| compound | symmetry | system | theory | remark | result |
|---|---|---|---|---|---|
| Sc<sub>3</sub>RuCo<sub>2</sub>Sn<sub>3</sub> | P-62m | - | BEEF-vdW | - | density of states within about 0.2 eV of the Fermi energy 0.699 states/eV per atom; electron spin polarization in an energy window around E<sub>F</sub> -6.32 % |
| TiCoAl<sub>4</sub> | - | (010) surface slab, ~10 Å thick, indexed on the ordered crystal's axes, outermost Al replaced by Pt | MVS | - | density of states within about 0.2 eV of the Fermi energy 0.675 states/eV per atom |
| YbAuIn<sub>2</sub> | Cmcm | (001) slab, d<sub>slab</sub> = 3.8 Å | MS-PBEl | doubtful | density of states within about 0.2 eV of the Fermi energy 0.932 states/eV per atom |
| Nb<sub>2</sub>V<sub>2</sub>C<sub>3</sub> | C2/m | (001) slab, d<sub>slab</sub> = 10.0 Å | HSE03 | - | density of states within about 0.2 eV of the Fermi energy 0.400 states/eV per atom |
| NbTi2Te6 | C2/m | sheet, 1 layer | LDA | - | density of states within about 0.2 eV of the Fermi energy 0.642 states/eV per atom |
| Pd3ZnIn2 | P4/mmm | (110) surface, 11.2 Å film | r2SCAN | doubtful | density of states within about 0.2 eV of the Fermi energy 0.381 states/eV per atom |
| ScPdIn2 | C2/m | (110) surface, 11.2 Å film | HSE12 | - | density of states within about 0.2 eV of the Fermi energy 0.505 states/eV per atom |
| BaPt<sub>2</sub>Sb<sub>2</sub> | C2/m | (110) slab, d<sub>slab</sub> = 4.8 Å | vdW-DF2 | - | density of states within about 0.2 eV of the Fermi energy 0.536 states/eV per atom |
| FeNiZn2 | P4/mmm | (110) surface, 5.5 Å film | HSE06 | - | density of states within about 0.2 eV of the Fermi energy 0.251 states/eV per atom; electron spin polarization in an energy window around E<sub>F</sub> 29.82 %; highest spin moment of any atom 3.057 μ_B |
| Mn<sub>3</sub>Pd<sub>7</sub> | C2/m | (100) slab, d<sub>slab</sub> = 6.8 Å | HSE06 | not the ground state | density of states within about 0.2 eV of the Fermi energy 0.405 states/eV per atom; electron spin polarization in an energy window around E<sub>F</sub> -37.48 %; highest spin moment of any atom 4.500 μ_B |
| Ti<sub>3</sub>Ni<sub>3</sub>GeSi<sub>2</sub> | P-62m | - | HSEsol | - | density of states within about 0.2 eV of the Fermi energy 0.370 states/eV per atom |
| LaYAgZn | P4mm | (110) surface, 7.7 Å film | r2SCAN | doubtful | density of states within about 0.2 eV of the Fermi energy 0.856 states/eV per atom |
| Pd3In | Pmmn | (100) surface, 9.2 Å film | r2SCAN+SOC | - | density of states within about 0.2 eV of the Fermi energy 0.454 states/eV per atom |
| V<sub>5</sub>Sb<sub>4</sub> | I4/m | (110) slab, d<sub>slab</sub> = 20.7 Å | r2SCAN | - | density of states within about 0.2 eV of the Fermi energy 0.672 states/eV per atom |
| PdAu<sub>4</sub>Al | Amm2 | (010) slab, d<sub>slab</sub> = 8.0 Å | N12 | - | density of states within about 0.2 eV of the Fermi energy 0.425 states/eV per atom |
| TiAl | Pmma | - | mBEEF | - | density of states within about 0.2 eV of the Fermi energy 1.010 states/eV per atom |